With r²SCAN + transition-state theory with r²SCAN vibrations, we obtain for Pd2Si (palladium silicide) (P-62m) (ideal stoichiometry) (remark: this method missed its lab check on diffusion in compounds; the crystal distorts easily, so it may depend on the cell; a lower path may exist) a diffusion activation energy Q of Pd in the c direction at 300 °C (net atomic transport, not tracer) of 1.70 eV and an activation volume ΔV* of the net-transport diffusion coefficient of Pd along c (not the tracer coefficient) of 0.78 atomic volumes. Calculations on PdSi (palladium monosilicide) (Pnma) (0.2 at% Pd above stoichiometry) with r²SCAN + transition-state theory with r²SCAN vibrations (remark: this method missed its lab check on diffusion in compounds; a lower path may exist) yield a diffusion activation energy Q of Pd in the c direction at 300 °C (net atomic transport, not tracer) of 1.28 eV, a base-10 logarithm of the net-transport diffusion coefficient of palladium along [001], as distinct from its tracer value, in cm²/s at 100 °C of -23.4, a base-10 logarithm of the net-transport diffusion coefficient of palladium along [001], as distinct from its tracer value, in cm²/s at 300 °C of -17.4, a base-10 logarithm of the net-transport diffusion coefficient of palladium along [001], as distinct from its tracer value, in cm²/s at 400 °C of -15.7, a c-axis diffusion prefactor D_0 for net mass transport of Pd (non-tracer) of 8e-07 cm²/s and an activation volume ΔV* of the net-transport diffusion coefficient of Pd along c (not the tracer coefficient) of -0.59 atomic volumes.